Formula  System  Theory  Remark  Result
HfO₂(1̄11) (monoclinic, chlorinated, terminal Cl 2.3/nm², bridging Cl 6.9/nm²)  reaction Cl* + Hf(MeCp)2Me(OMe) → Me* + Hf(MeCp)2Cl(OMe) (Hf(MeCp)2Me(OMe) = methoxo(methyl)bis(methylcyclopentadienyl)hafnium), lateral cell area: 1.31 nm²  optB88-vdW//r²SCAN+rVV10  not checked against measurements; includes the strain of a crowded layer  reaction energy (from the separated reactants to the adsorbed products) -0.72 eV; reaction energy (from the separated reactants to the separated products) 0.11 eV; desorption energy of the gaseous product 0.83 eV
clean TiN(100)  reaction [C8H17S]* + Mo(CO)6 → [C8H17S]Mo(CO)5* + CO at a full inhibitor layer of 1-octanethiol (bound by OctSH → C8H17S* + ½ H2; 5.6 per nm²), in-plane cell area 1.78 nm², pressure of the gas 10 Pa  transition-state theory on r²SCAN+rVV10  not checked against measurements; from a constrained structure, not a true saddle; the final products' energy is unknown; with estimated vibrations  log10 of the net rate per site in s⁻¹, ignoring competing reactions (150 °C) -111.9; log10 of the net rate per site in s⁻¹, ignoring competing reactions (250 °C) -90.9; log10 of the net rate per site in s⁻¹, ignoring competing reactions (350 °C) -76.6